Calculated properties

La2Ni2O3N [Fmmm] was studied in GAM (remark: doubtful: it includes the strain energy of another functional's geometry), where its mixing energy relative to LaNiO2 and LaNiN2 in the P4/mmm structure equals -32.79 meV/atom.